First-principles data

We ran SCAN on Sr2LaAl2Ge4 [C2/m] and found that its density of states within about 0.4 eV of the Fermi energy is 0.371 states/eV per atom.
We ran LDA (VWN) on U2RuGa8 [P4/mmm] (remark: not the ground state) and found that its density of states within about 0.4 eV of the Fermi energy is 1.242 states/eV per atom, its spin polarization near the Fermi level is 29.14 % and its highest spin moment of any atom is 1.191 μ_B.
When Hf2ZrNbS8 [P3m1] is calculated with r²SCAN+D3(BJ)-ATM, the density of states within about 0.4 eV of the Fermi energy is 0.207 states/eV per atom.
When CaAuZn₂Ga [Fmm2, orthorhombic] is calculated with DFT (r2SCAN), the density of states within about 0.4 eV of the Fermi energy is 0.422 states/eV per atom, the Voigt–Reuss–Hill shear modulus is 19.86 GPa, the Hill-averaged Young's modulus is 54.64 GPa, the polycrystalline Poisson's ratio ν (Hill average) is 0.376, the longitudinal wave velocity of the polycrystalline aggregate is 3.655 km/s and the aggregate shear-wave velocity VS is 1.630 km/s.